Computed values

Task: estimate the DFT-r2SCAN result for Fe3Pd2 (P4/mmm, no. 123) (remark: the magnetic order is undecided).
Answer: net magnetic moment μ 1.87 μB/atom

Task: estimate the DFT-r2SCAN result for AsN3Zn2 (Imm2, no. 44).
Answer: shear modulus G 85 GPa and Young's modulus E 219 GPa

Q: What does r2SCAN+U give for Cr2O7Ti2 (P-1, no. 2)?
A: The shear modulus G is 106 GPa and the Young's modulus E is 269 GPa.

Q: What does r2SCAN+rVV10 give for MnNd2Te7 (Cmcm, no. 63) (wavelength: 633, thickness: 10)?
A: The red–green coordinate a* is 26, the b* (yellowness/blueness) is -3, the chroma √(a*² + b*²) is 27, the solar absorptance α_s (flat surface) is 47 %, the T_vis (daylight, 10 nm thick film) is 71 % and the bandwidth of hyperbolic dispersion is 1.76 eV.

Task: estimate the DFT-r2SCAN result for AlIn3LiSb3Sn (Cm, no. 8).
Answer: calculated band gap 0.37 eV

Q: What does DFT-r2SCAN give for Ni2RhIr2 (C2/m)?
A: The average interband ε_2 from 800 to 2500 nm is 104.9, the ⟨σ_abs⟩/V over the 700–1350 nm band for a small sphere in H₂O is 1.8 μm² per μm³ and the ⟨σ_abs⟩/V over the 400–700 nm band for a small sphere in H₂O is 7.9 μm² per μm³.

Task: estimate the DFT-HSE06 result for GaZr2SbO8 (Immm).
Answer: calculated E_g (direct) 3.62 eV

Q: What does DFT-r2SCAN give for CoN2Ti(1 0 2) surface (I-42d, no. 122)?
A: The specific surface energy is 1.84 J m⁻².

Q: What does DFT-r2SCAN give for AuSbTe (C2/c, no. 15) (temperature: 600, doping: 19)?
A: The N_v*K* (n-type, 10¹⁹ cm⁻³, 600 K) is 6.0, the peak σS² along the most favorable axis relative to σS² along the least favorable axis at equal n-type doping (600 K) is 3.0, the Fermi surface complexity factor at a hole concentration of 10¹⁹ cm⁻³ and 600 K is 8.8, the p-type PF_best/PF_worst at 600 K and the optimal doping for the best axis is 3.8 and the two-signed S(600 K) is 0.0 μV/K.

Task: estimate the G0W0@r2SCAN (with r2SCAN's spin-orbit coupling added) result for BeCd2HgTe4 (P-4m2, no. 115).
Answer: calculated minimum direct band gap (G0W0+SOC) 1.30 eV and calculated E_g,dir − E_g (G0W0+SOC) 0.00 eV

Task: estimate the r2SCAN, from the Fermi surface result for PPb (Fm-3m, no. 225).
Answer: mean plasma energy ħω_p 8.34 eV

Q: What does r2SCAN+rVV10 give for Ba4Cu3Pd3 (R3m, no. 160)?
A: The B_0 is 31 GPa.

Q: What does anisotropic Eliashberg theory in PBEsol, with spin-orbit coupling give for HfOs3ReTiZr2 (P4mm, no. 99)?
A: The superconducting transition temperature from anisotropic Eliashberg theory including spin-orbit coupling is 0.6 K.

Task: estimate the phonons alone in r2SCAN, at 300 K result for Pd6ScZr (Fm-3m, no. 225) (spin-orbit: if heavy).
Answer: phonon-limited electrical resistivity at 300 K (r2SCAN, including any spin-orbit correction) 5.58 μΩ-cm and conduction-electron mean free path at 300 K calculated with r2SCAN plus any correction for spin-orbit interaction 45.2 nm

Task: estimate the r2SCAN+rVV10 result for BiOTa5 (P4/mmm, no. 123).
Answer: crystal density 15.61 g/cm^3, formation energy with respect to competing phases 425 meV/atom, E_coh per atom 6.94 eV per atom and D(E_F) 0.64 per eV per atom

Task: estimate the DFT-HSE06 result for germanane (germanium monohydride) (P-3m1, no. 164).
Answer: assured HSE06 hole DOS effective mass 0.51 m_0, HSE06 hole effective mass along the lightest in-plane direction 0.17 m_0 and largest-to-smallest valence-band hole mass ratio in the layer plane with the HSE06 hybrid functional 1

Task: estimate the r2SCAN, with independent particles result for O3RhSr (Pnma, no. 62).
Answer: 365 nm k value of the film 1.16 and optical constant n of the film at a wavelength of 365 nm 1.61

Q: What does DFT-r2SCAN give for CuIn7Na6Se14 (R3, no. 146)?
A: The formation enthalpy is -0.91 eV per atom.

Q: What does optB86b-vdW give for O8S2Si (P-3, no. 147)?
A: The net magnetic moment μ is 0.00 μB/atom.

Task: estimate the DFT-HSE06 result for Be5PoTe4 (I-4m2, no. 119).
Answer: calculated E_g (direct) 2.59 eV

Task: estimate the DFT-r2SCAN result for O8Pb6Zr(0 1 1) surface (P2_1/c, no. 14).
Answer: specific surface energy 0.56 J m⁻²

Task: estimate the DFT-r2SCAN result for Al3N7Ti4(01-14) surface (P3m1, no. 156).
Answer: specific surface energy 1.86 J m⁻²

Q: What does DFT-r2SCAN give for Ag3CuMg4Sb4 (P-43m, no. 215)?
A: The mean atomic volume is 22.2 Å^3/atom.

Task: estimate the r2SCAN with the gap of HSE06, with independent particles result for Zn5Sn3VN9 (P21).
Answer: 193 nm k value of the film 1.39 and optical constant n of the film at a wavelength of 193 nm 2.25

Q: What does the Bethe-Salpeter equation (on r2SCAN's bands) give for Na2Ca3Br6Cl2 (R-3m)?
A: The E_b^BSE (lowest singlet exciton) is 1.391 eV, the singlet–triplet exchange splitting of the lowest exciton is 58.4 meV, the oscillator strength of the first bright exciton along its strongest polarization direction is 0.2 per nm³, the total oscillator strength of the first bright excitonic transition is 0.11 per nm³, the offset above S_1 of the lowest singlet exciton that is not optically dark is 26 meV and the energy offset ΔE of the lowest optically bright exciton from the lowest singlet state is 120 meV.

Q: What does DFT-r2SCAN give for Ba2TaO4 (P4/mmm)?
A: The reflectance contrast between polarisations at 633 nm is 2 points, the average interband ε_2 from 800 to 2500 nm is 6.5, the ⟨σ_abs⟩/V over the 700–1350 nm band for a small sphere in H₂O is 39.9 μm² per μm³ and the ⟨σ_abs⟩/V over the 400–700 nm band for a small sphere in H₂O is 5.3 μm² per μm³.

Q: What does DFT-PBEsol give for B6Ba4Be2Cl3NaO18Zr2 (P4_2nm, no. 102)?
A: The crystal density is 3.91 g/cm^3.

Task: estimate the DFT-r2SCAN result for N4ScTi4 (I4/m, no. 87).
Answer: shear modulus G 153 GPa and Young's modulus E 375 GPa

Q: What does r2SCAN+U, with HSE06's ε∞ give for Cu3GeNa6O12Ti2 (Pc, no. 7)?
A: The static dielectric constant ε_0 is 8.6.

Task: estimate the r2SCAN+rVV10 result for the (130) surface of KMoSbO5 (P21/c) (remark: perhaps lowered by a distortion).
Answer: specific surface energy 0.45 J m⁻²

Task: estimate the DFT-PBEsol result for BRe (P-6m2, no. 187).
Answer: shear modulus G 243 GPa and Young's modulus E 598 GPa

Task: estimate the r2SCANh result for BaF4OTi (C2, no. 5).
Answer: ε_∞ 2.72, min ω_opt(Γ) 90 cm^-1 and top of the phonon spectrum at Γ with the LO–TO correction applied 901 cm^-1